{"compound": "MnVO4", "space_group": "Cmmm", "system": "+1% biaxial strain in the (001) plane", "method": "DFT (PBE)", "computed electronic band gap [eV]": 0.00}